First-principles data

a-SiO2 with a surface OH coverage of 4.1 per nm², methoxo(methyl)bis(methylcyclopentadienyl)hafnium adsorbed on a full inhibitor layer of acetic acid (bound by AcOH + OH* → C2H3O2* + H2O; 3.4 per nm²), less one molecule per cell,, 1.45 nm² cell, gas at 10 Pa
functional: transition-state theory on optB88-vdW//r2SCAN+rVV10
remark: not checked against measurements; one patch of a glass that a learned potential made; the slab has a lower form; with estimated vibrations
log10 of the equilibrium fractional coverage by the intact molecule, ignoring reactions (250 °C): -2.9

β-Si3N4(0001) with 6.0 OH/nm² and 6.0 NH/nm², MoCl5 adsorbed on a full inhibitor layer of (dimethylamino)trimethylsilane (bound by SiMe3(NMe2) + H* → SiC3H9* + C2H7N; 2.0 per nm²), less one molecule per cell,, 1.50 nm² cell, gas at 10 Pa
functional: transition-state theory on r2SCAN+rVV10
remark: not checked against measurements; the slab has a lower form; with estimated vibrations
log10 of the equilibrium fractional coverage by the intact molecule, ignoring reactions (400 °C): -3.3

bare (110) face of tungsten, H2 adsorbed on a full inhibitor layer of butanal (bound by butanal → C4H7O* + ½ H2; 4.0 per nm²), 1.48 nm² cell, gas at 10 Pa
functional: transition-state theory on r2SCAN+rVV10
remark: this method missed its lab check on layers' densities and losses
log10 of the equilibrium fractional coverage by the intact molecule, ignoring reactions (250 °C): -8.2

clean (100)-oriented TiN surface, tricarbonyl(trimethylenemethane)ruthenium adsorbed on a full inhibitor layer of aniline (bound by aniline → C6H6N* + ½ H2; 4.5 per nm²), 1.78 nm² cell, gas at 10 Pa
functional: transition-state theory on optB88-vdW//r2SCAN+rVV10
remark: not checked against measurements; its electronic state is in doubt; with estimated vibrations
log10 of the equilibrium fractional coverage by the intact molecule, ignoring reactions (250 °C): -9.4